Calculated properties

rev-vdW-DF2 predicts that CHCC_ads on rhodium (100) has a shortest bond from adsorbate C to surface Rh of 2.05 Å, a longest C-C bond length within the adsorbate of 1.43 Å and a C-H bond length within the adsorbate of 1.10 Å.